Calculated properties

Cu2O(100) slab with 5.6 bridge-bonded OH per nm² (native Cu oxide model), reaction Ru(tmm)(CO)3 → Ru(tmm)(CO)2* + CO (Ru(tmm)(CO)3 = tricarbonyl(trimethylenemethane)ruthenium), surface cell area 1.43 nm² by optB88-vdW//r2SCAN+rVV10 (remark: r2SCAN+rVV10 missed its lab check on barriers; the saddle may be that of another motion) → activation barrier from the adsorbed state 1.41 eV, transition-state level, with the zero of energy at the separated reactants 0.66 eV